{"formula": "MoAg3Br8", "sg": "#21", "xc": "r²SCAN+U+rVV10", "magnetic moment [Bohr magnetons per atom]": 0.12}
{"formula": "Co5Fe", "sg": "#189", "xc": "r2SCAN", "magnetic moment [Bohr magnetons per atom]": 1.92}
{"formula": "Sc6SbO12", "sg": "#148", "xc": "r2SCAN", "magnetic moment [Bohr magnetons per atom]": 0.05}
{"formula": "Ba2CaZn", "sg": "P4/mmm", "xc": "r2SCAN", "magnetic moment [Bohr magnetons per atom]": 0.03}